Calculated properties

Crystal  Symmetry  Functional  Remark  Total magnetic moment per atom [μB per atom]
Cr3 Si1 Sr1  Pmmn, no. 59  DFT (r2SCAN)  the magnetic order is undecided  0.11
Be1 Ir1 Mn3  P4mm, no. 99  DFT (r2SCAN)  -  0.00
Ba4 Mo2 O12 Re1  R-3m, no. 166  DFT (r2SCAN)  -  0.00
Mg1 Se3 Zr1  P2_1/m, no. 11  r2SCAN+rVV10  -  0.00
V3AlBi  Pm  r2SCAN+rVV10  -  0.00
Ga1 Hf1 N2  P-3m1, no. 164  DFT (r2SCAN)  -  0.00
O8 Si1 Ti3  P2_1/c, no. 14  hybrid DFT (HSE06)  -  0.00
Sb1 Te1 Th2  Fm-3m, no. 225  r2SCAN+rVV10  -  0.00
tetragonal PbVO3  -  DFT (r2SCAN)  -  0.00
B1 In2  P2_1/m, no. 11  DFT (r2SCAN)  -  0.00
Cu2 F1 P1 Se4  I4/mmm, no. 139  r2SCAN+rVV10  -  0.00
ordered Sr0.4Ca0.6O  C2/m, no. 12  DFT (r2SCAN)  -  0.00
LTT La2NiO4  -  r2SCAN+U  -  0.00
Co4 Cu3 O7  R3m, no. 160  DFT (r2SCAN)  -  0.00
Ge1 Ta4  P2_1/m, no. 11  DFT (r2SCAN)  -  0.00
FeTiSnO6  P21  r2SCAN+U+rVV10  -  0.06
Ba1 Li2 O4 Si1  P6_3cm, no. 185  hybrid DFT (HSE06)  -  0.00
ordered Mg0.5Hg0.5Te  I-42d, no. 122  r2SCAN+rVV10  -  0.00
Bi1 F1 Mg2 Se3  P2_1/m, no. 11  r2SCAN+rVV10  -  0.00
Mo1 Ni2 O5  P-1, no. 2  r2SCAN+U  the magnetic order is undecided  0.25
Te4 V1 Zr1  P-1, no. 2  r2SCAN+rVV10  -  0.37
Nb2Mo2C3  C2/m  DFT (r2SCAN)  -  0.00
As4 Ba3 Mo2  C2/c, no. 15  DFT (r2SCAN)  -  0.00
Bi1 Co1 S5 Y1  P1, no. 1  r2SCAN+rVV10  the magnetic order is undecided  0.12